Calculations on manganese substituting for iridium (site 1 of 2) in CoIr₂Ru in I4̄m2, #119 (1 in every 16 substituted) with r2SCAN (remark: doubtful) yield a net spin magnetisation per cell of 20.6 Bohr magnetons.
Calculations on SrAsP₂ in Cm, #8 with HSE06 (remark: doubtful) yield a calculated VBM–CBM gap of 0.3 eV.
Calculations on V substituting for Ti in Sr3Ti2RhO9 in P-3m1 (1 in 6) with HSE06 yield a net spin magnetisation per cell of 2 Bohr magnetons and a largest local magnetic moment (spin contribution) of 0.432 Bohr magnetons.
With r2SCAN+rVV10, we obtain for a (101̄0)-oriented Cu₅Mg surface in R32, #155 (slab thickness = 6.5 Å) a work function φ of 4.0 eV.